DFT results

Compound, Space group, Functional, Index of refraction along a at a wavelength of 589 nm, Index of refraction for b-polarized light (589 nm), c-axis refractive index at 589 nm
Pb2IF3, "Cmcm, orthorhombic", r2SCAN shifted to the HSE06 gap + SOC, 2.23, 2.09, 2.20